First-principles data

With r²SCAN, we obtain for monoclinic Rh₃Te₄ (C2/m, No. 12) a pressure coefficient of the highest-frequency mode of 2.9 cm-1/GPa, a Grüneisen parameter of the highest-frequency mode of 1.33, a lowest mode Grüneisen parameter γi, excluding modes below 50 cm-1 of -1.0 and a bulk modulus of 89 GPa.
Calculations on orthorhombic barium orthothiosilicate (Pnma, No. 62) with r2SCAN+rVV10 yield a pressure coefficient of the highest-frequency mode of 10.0 cm-1/GPa, a Grüneisen parameter of the highest-frequency mode of 0.73, a lowest mode Grüneisen parameter γi, excluding modes below 50 cm-1 of -0.1 and a bulk modulus of 41 GPa.